Computed values

- bare Mo(110), surface Mo atom (bonded to H and 10 Mo, and to Si of the adsorbate; level with the adsorbate-free surface's top heavy atom; one of 2 alike) beside intact adsorbed SiH3(NEt2), coverage 0.89 per nm²: PBEsol ΔSCF on r2SCAN+rVV10 geometries (remark: its lab check passed, but had no case like this; at best metastable, as a reacted form is lower) Mo 3d5/2 core-level binding energy (CLBE, Fermi-level reference, aligned to one measured peak) 227.63 eV, Mo 3d5/2 BE shift from the substrate signal -0.27 eV